Computed values

HgMg₃Te₃Se (Pm, No. 6)
functional: r²SCAN+SOC
remark: doubtful: it includes the strain energy of another functional's geometry
enthalpy of mixing ΔH_mix from the Amm2 end members HgMg₃Te₄ and HgMg₃Se₄: 15.85 meV atom⁻¹